Simulation summary

formula	space group	case	theory	remark	hole mass (harmonic mean over directions) [m_e]
ScBi₂FeO₆	R3, #146	+2.4% strain along the [0001] axis, no transverse cell relaxation	PBEsol	doubtful	3.027
GeBi₄Te₇	P3̄m1, #164	-	r²SCAN	-	0.084